Computed values

Formula, Symmetry, Theory, B0 [GPa]
LuVRh2SbAs, P-4m2, DFT (r2SCAN), 146
BAsO3, P213, DFT (r2SCAN), 7